Computed values

We ran SevenNet-0 (machine-learned potential) on the (0 0 1) face of karrooite (MgTi2O5) (space group #63) (10.0 Å film) and found that its surface energy is 1.0 J/m2.
We ran SevenNet-l3i5 (machine-learned potential) on the (10-10) surface of YPtGa (space group P-62m) (12.6 Å film) and found that its surface energy is 1.1 J/m2.
When the (1 0 0) face of MnP-type PdGe (8.6 Å film) is calculated with optB88-vdW, the surface energy is 1.4 J/m2.
When the (11-20) face of CuAl3 (space group #166) (5.7 Å film) is calculated with GGA-PBEsol (remark: doubtful: it includes the strain energy of another functional's geometry), the surface energy is 1.3 J/m2.
We ran GGA-PBE on the (1 0 0) face of HfZrO4 (space group #65) (6.8 Å film) and found that its surface energy is 0.8 J/m2.
We ran PET-OMat-S (machine-learned potential) on the (0001) surface of FeRu3 (space group P63/mmc) (8.3 Å film) and found that its surface energy is 2.4 J/m2.
When the (1 1 0) face of Hf2PtCu (space group #123) (4.7 Å film) is calculated with GGA-PBE, the surface energy is 1.6 J/m2.
When the (11-20) face of Ru3Cu (space group #187) (8.1 Å film) is calculated with GGA-PBEsol (remark: doubtful: it includes the strain energy of another functional's geometry), the surface energy is 3.2 J/m2.
When the (0 1 0) face of orthorhombic TiNiSi (space group #62) (5.4 Å film) is calculated with r2SCAN meta-GGA (remark: doubtful: it includes the strain energy of another functional's geometry), the surface energy is 2.7 J/m2.
When the (10-10) surface of MnZnSe2 (space group P-3m1) (13.0 Å film) is calculated with GGA-PBEsol, the surface energy is 0.5 J/m2.
When the (1 0 0) face of Ru2CuAl (space group #31) (4.3 Å film) is calculated with GGA-PBE (remark: doubtful: it includes the strain energy of another functional's geometry), the surface energy is 1.5 J/m2.
We ran GGA-PBE on the (1 0 0) face of α-PbO2-type SnO2 (9.6 Å film) and found that its surface energy is 1.5 J/m2.
We ran PET-OMat-S (machine-learned potential) on the (1 0 0) face of Hf2Al3 (space group #43) (7.1 Å film) and found that its surface energy is 1.7 J/m2.
When the (1 1 0) face of rock salt BaTe (7.5 Å film) is calculated with GGA-PBE, the surface energy is 0.5 J/m2.
When the (1 0 0) face of tetragonal MoO2 (11.7 Å film) is calculated with GGA-PBE, the surface energy is 1.2 J/m2.
We ran GGA-PBEsol on the (0 1 0) face of Ti3NbCN3 (space group #8) (6.0 Å film) and found that its surface energy is 3.1 J/m2.
We ran PET-OMat-S (machine-learned potential) on the (1 1 0) face of beta-tin Si (space group #141) (11.8 Å film) and found that its surface energy is 1.1 J/m2. Measurements on Si (Fd-3m) find a surface energy of 1.81 J/m² (single crystal, (110) face, double cantilever beam).
When the (1 1 0) face of stishovite (SiO2) (6.0 Å film) is calculated with rigid-ion Morse (force field), the surface energy is 1.6 J/m2. Experiment gives SiO2 (amorphous) a mean surface energy of 0.26 J/m² (296 K, total surface energy, anhydrous, heat of solution).
We ran GGA-PBEsol on the (0 0 1) face of alpha-NaVO3 (space group #15) (5.5 Å film) and found that its surface energy is 0.4 J/m2.
When the (10-10) face of Re (space group #194) (9.6 Å film) is calculated with GGA-PBEsol, the surface energy is 3.6 J/m2.
We ran GGA-PBE on the (1 1 0) face of TiTaRu2 (space group #123) (6.5 Å film) (remark: doubtful: it includes the strain energy of another functional's geometry) and found that its surface energy is 2.3 J/m2.
We ran SevenNet-0 (machine-learned potential) on the (10-10) face of wurtzite CdTe (space group #186) (7.9 Å film) and found that its surface energy is 0.2 J/m2.
When the (1 0 1) face of B11 TiCu (11.1 Å film) is calculated with EAM (force field), the surface energy is 1.7 J/m2.
We ran PET-OMAD-S (machine-learned potential) on the (1 0 0) face of Au2SnTe3 (space group #44) (4.6 Å film) and found that its surface energy is 0.2 J/m2.
When the (110) surface of Ta2O5 (space group Cmmm) (11.0 Å film) is calculated with RPBE (remark: doubtful: it includes the strain energy of another functional's geometry), the surface energy is 0.4 J/m2.
We ran PET-OMat-S (machine-learned potential) on the (0 0 1) face of Ni3Sn4 (space group #12) (15.0 Å film) and found that its surface energy is 0.8 J/m2.
We ran GGA-PBEsol on the (100) surface of Ti3TaNi2Al6 (space group P2/m) (13.5 Å film) and found that its surface energy is 1.8 J/m2.
We ran r2SCAN meta-GGA on the (10-10) surface of RuCu2Al6 (space group P-3m1) (14.1 Å film) (remark: doubtful: it includes the strain energy of another functional's geometry) and found that its surface energy is 1.6 J/m2.
When the (1 1 0) face of AlCu (space group #123) (6.0 Å film) is calculated with DFT-LDA (remark: doubtful: it includes the strain energy of another functional's geometry), the surface energy is 1.7 J/m2.
When the (010) surface of PtNiGe2 (space group Pmc21) (17.9 Å film) is calculated with GGA-PBEsol, the surface energy is 1.9 J/m2.
When the (11-20) face of AlB2-type TiB2 (6.0 Å film) is calculated with r2SCAN meta-GGA, the surface energy is 4.1 J/m2.
When the (11-20) face of NiPt (space group #187) (6.7 Å film) is calculated with GGA-PBEsol, the surface energy is 2.3 J/m2.